Computed values

Task: estimate the HISS result for a two-Hf-backed O dangling-bond trap near the amorphous HfO2/single-layer WS2 interface (1.5 Å into the amorphous HfO2 from interface 2, total charge 0, reaction: O-H → bare O + H on a nearby anion) (remark: one path at one site in one model; not checked against measurements).
Answer: forward barrier height 0.58 eV, reverse reaction barrier 0.22 eV and energy difference between final and initial states, E_f − Ei 0.36 eV

Task: estimate the HISS result for a Si₂Ge≡Ge• centre near the SiO2/relaxed Si0.5Ge0.5(001) interface (0.9 Å into the Si0.5Ge0.5 from interface 1, total charge -1, reaction: Ge-H + H in a bond of the channel → bare Ge + H2) (remark: one path at one site in one model; the bonds that change differ from those named; the same calculation in HSE06 missed its lab check).
Answer: forward barrier height 0.58 eV, reverse reaction barrier 0.42 eV and energy difference between final and initial states, E_f − Ei 0.16 eV

Task: estimate the HISS result for an N dangling bond (backed by two Ga and one Al) near the interface of SiO2 on the polar faces of Al0.25Ga0.75N (0.8 Å into the Al0.25Ga0.75N from interface 2, the N face, (000-1), of Al0.25Ga0.75N against SiO2, total charge 0, reaction: N-H → bare N + H on a nearby anion) (remark: one path at one site in one model; not checked against measurements).
Answer: forward barrier height 1.56 eV, reverse reaction barrier 0.27 eV and energy difference between final and initial states, E_f − Ei 1.29 eV

Task: estimate the r²SCAN+rVV10 result for a regular Ge-Ge bond near the interface of GeO2 on Ge(001) (model 2) (0.0 Å into the Ge from interface 1, total charge 0, reaction: Ge-Ge + H2 → Ge-H + H-Ge) (remark: one path at one site in one model; not checked against measurements).
Answer: forward barrier height 2.13 eV, reverse reaction barrier 1.58 eV and energy difference between final and initial states, E_f − Ei 0.55 eV

Q: What does HSE give for a regular Si-O bond near the interface of SiO2 on the polar faces of 4H-SiC (1.7 Å into the amorphous SiO2 from interface 1, the Si face, (0001), of 4H-SiC against SiO2, total charge 0, reaction: among the atoms of Si-O + HF, a step that breaks F-H and forms Si-F and O-H) (remark: one path at one site in one model; a more direct path may be much lower; not checked against measurements)?
A: The forward barrier height is 1.09 eV and the reverse reaction barrier is 0.19 eV.

Q: What does RPBE give for an O vacancy near the interface of m-ZrO2(001) on a-SiO2 (0.2 Å into the monoclinic ZrO2 from interface 1, total charge 0, reaction: the O vacancy + H2 → 2 H on its cations) (remark: one path at one site in one model; not checked against measurements)?
A: The forward barrier height is 0.93 eV, the reverse reaction barrier is 1.38 eV and the energy difference between final and initial states, E_f − Ei is -0.45 eV.

Q: What does r²SCAN+rVV10 give for an As_2O≡Ga• centre near the interface of Al2O3 on cation-terminated In0.5Ga0.5As(001) (0.5 Å into the In0.5Ga0.5As from interface 1, the upper cation-terminated (001) face of In0.5Ga0.5As against Al2O3, total charge 0, reaction: Ga-H + H′2 → Ga-H′ + HH′) (remark: one path at one site in one model; not checked against measurements)?
A: The forward barrier height is 1.36 eV, the reverse reaction barrier is 1.33 eV and the energy difference between final and initial states, E_f − Ei is 0.02 eV.

Q: What does RPBE give for an interfacial Si dangling bond (O₂Si back-bonds) at the Si(110)/SiO2 interface (1.4 Å into the amorphous SiO2 from interface 1, total charge 0, reaction: Si-H + NH3 → Si-NH2 + H2) (remark: one path at one site in one model; an end point may not be fully relaxed; more than one step, with one saddle converged; the path dips below its start; not checked against measurements)?
A: The forward barrier height is 0.79 eV.

Q: What does HSE give for a non-defective Ga–O bond near the interface of amorphous SiO2 on the β-Ga2O3(-201) surface (0.0 Å into the β-Ga2O3 from interface 1, total charge 0, reaction: Ga-O + HF → Ga-F + H-O) (remark: one path at one site in one model; a route with other bond changes is lower; may include a change elsewhere in the stack; not checked against measurements)?
A: The forward barrier height is 1.25 eV and the reverse reaction barrier is 1.08 eV.